DFT results

bond cleavage in SiH₃Cl* giving SiH₂Cl* + H* on Si-terminated C54-TiSi₂(111) after preadsorption of 17.6 Ti atoms nm⁻², 1.36 nm² cell; rev-vdW-DF2 (remark: this method missed its lab check on clean surfaces' barriers; the program warned about an electronic state; an adsorbed state may be short-lived; the path may rise further; only an estimate, as no saddle converged; a reactant or product has no intact minimum; further bonds break past the saddle); ETS − E(separately adsorbed products): 3.10 eV
reaction Cu(acac)2* → Cu(acac)* + acac* on Al-terminated θ-CuAl2(001) precovered with 10.9 O per nm², 1.83 nm² cell, acac: acetylacetonate; rev-vdW-DF2 (remark: this method missed its lab check on clean surfaces' barriers; the surface itself rearranges; a bond is so stretched that an adsorbate may be little more than its pieces; the layer rearranges into a higher form than its reference, and a lower one may exist; an adsorbed state may be short-lived; the layer has a lower arrangement that the search missed; counts from the reactant's rearranged layer; the top may be too high, as its layer is in a higher form than the reactant's; only an estimate, as no saddle converged; further bonds break past the saddle); ETS − E(separately adsorbed products): 2.02 eV
the reaction H2* → 2 H* on Rh(211) precovered with 15.0 H per nm², 1.07 nm² cell; RPBE//rev-vdW-DF2 (remark: getting through the layer probably has a higher barrier); ETS − E(separately adsorbed products): 0.56 eV; apparent activation energy relative to the gas-phase reactant: 0.18 eV
SiH₄* + F* → SiH₃* + HF* on Mo(110) predosed to 7.1 F per nm², 1.12 nm² cell; r²SCAN+rVV10//rev-vdW-DF2 (remark: the same calculation in rev-vdW-DF2 missed its lab check on clean surfaces' barriers; the layer rearranges into a higher form than its reference, and a lower one may exist; an adsorbed state may be short-lived; only an estimate, as no saddle converged); ETS − E(separately adsorbed products): 0.53 eV
decomposition of adsorbed SiH₃Cl to adsorbed SiH₃ and adsorbed Cl on silicon-terminated CoSi₂(111) with 16.1 preadsorbed silicon atoms per square nanometer, 1.12 nm² cell; RPBE//rev-vdW-DF2; ETS − E(separately adsorbed products): 1.78 eV; apparent activation energy relative to the gas-phase reactant: 1.15 eV; transition-state destabilisation relative to the clean surface, both energies referenced to the gas (positive = less stable): 0.02 eV
formation of Ir* and F* from IrF* on the Ir(211) surface with B preadsorbed at an areal density of 16.4 nm⁻², 1.09 nm² cell; optB88-vdW//rev-vdW-DF2 (remark: the same calculation in rev-vdW-DF2 missed its lab check on clean surfaces' barriers; the surface itself rearranges; an adsorbed state may be short-lived; the saddle has no imaginary mode on a rigid slab); ETS − E(separately adsorbed products): 1.40 eV
the reaction Ru(PF3)* → Ru* + PF3* on Ru(0001) precovered with 5.9 P per nm², 1.02 nm² cell; optB88-vdW//rev-vdW-DF2 (remark: the same calculation in rev-vdW-DF2 missed its lab check on clean surfaces' barriers; the surface itself rearranges; an adsorbed state may be short-lived; the barrier may be too low, as DFT didn't follow the whole path); ETS − E(separately adsorbed products): 1.10 eV
the reaction Al(CH3)* → Al* + CH3* on Al/Ni-terminated NiAl(110) precovered with 12.8 Al per nm², 0.94 nm² cell; optB88-vdW//rev-vdW-DF2 (remark: the same calculation in rev-vdW-DF2 missed its lab check on clean surfaces' barriers; the surface itself rearranges); ETS − E(separately adsorbed products): 0.34 eV
the reaction Co(CH2CHCH2)(CO)3* → Co(CH2CHCH)(CO)3* + H* on Co/Si-terminated CoSi(100) precovered with 14.1 Si per nm², 1.56 nm² cell; r²SCAN+rVV10//rev-vdW-DF2 (remark: the same calculation in rev-vdW-DF2 missed its lab check on clean surfaces' barriers; the surface itself rearranges; an adsorbed state may be short-lived; the slab's lower magnetic state isn't used); ETS − E(separately adsorbed products): 2.04 eV
the reaction MoOCl4* → MoOCl3* + Cl* on Si-terminated tetragonal MoSi2(112) precovered with 12.1 O per nm², 1.24 nm² cell; optB88-vdW//rev-vdW-DF2 (remark: the same calculation in rev-vdW-DF2 missed its lab check on clean surfaces' barriers; the surface itself rearranges; it may split as it lands; the layer has a lower arrangement that the search missed; may include a further rebuilding of the surface; the products may have a lower form, or attract; the top lies below the separated reactants or products); ETS − E(separately adsorbed products): -0.26 eV
the reaction Al(CH3)3* → Al(CH3)2* + CH3* on Al/Sc-terminated Al3Sc(111) precovered with 16.4 Al per nm², 1.16 nm² cell; optB88-vdW//rev-vdW-DF2 (remark: the same calculation in rev-vdW-DF2 missed its lab check on clean surfaces' barriers; the surface itself rearranges; the layer rearranges into a lower form than its reference; an adsorbed state may be short-lived; only an estimate, as no saddle converged; the top lies below the separated reactants or products); ETS − E(separately adsorbed products): 0.29 eV